PBEsol gives tetragonal Y3Si2C2 (space group I4/mmm) a crystallographic density Dx of 4.739 g/cc, an average nearest-neighbour interatomic distance of 2.171 Å, a cell length a of 3.540 Å, a cell length c of 19.40 Å and an avg. 1NN shell distance (Y site) of 3.059 Å.

PBEsol predicts that rhombohedral Cd6Zn (space group R-3) has a crystallographic density Dx of 8.608 g/cc, an average nearest-neighbour interatomic distance of 2.882 Å, a cell length a of 7.691 Å, a cell length c of 8.360 Å and an average distance from the Zn site to its 12 nearest neighbors of 3.045 Å.